Within r²SCAN+rVV10, the band of the Si-H stretch of SiH bonded to three Si (one mode per cell) at the reacting site after the step PH3(g) → PH2* + H* (at the two atoms of one dimer (bare Si and bare Si)) on clean Si(001)-2×1 (2.4 nm² cell) (remark: not checked against measurements; this method's intensities are noisy on Si and Ge, and weak ones by twofold or more; the product may have lower forms) is found to have an infrared intensity (per cell, field normal to the surface) of 12 km/mol.
The band of the Si-O stretch of OH bonded to Si (the lower in wavenumber of 2 such; one mode per cell) at the reacting site after the step O-SiH2I* + H2O → O-SiH2(OH)* + HI (earlier: SiH2I2 binds at O-H and loses I as HI) on α-cristobalite SiO₂(101) slab bearing 4.9 single silanols (≡Si-OH) per square nanometer of surface (1.6 nm² surface cell) was studied in rev-vdW-DF2 (remark: not checked against measurements; the product may have lower forms), where its infrared intensity (per cell, field normal to the surface) equals 15 km/mol.
The band of the antisymmetric N-H stretch of weakly hydrogen-bonded NH2 bonded to Si (2 modes per cell) at the reacting site before the step N-H* + SiH3(NiPr2) → N-SiH3* + HNiPr2 on β-Si₃N₄(0001) with 6.0 NH₂/nm² and 6.0 NH/nm² (1.5 nm² surface cell) was studied in rev-vdW-DF2 (remark: not checked against measurements), where its infrared intensity (per cell, field normal to the surface) equals 7.3 km/mol.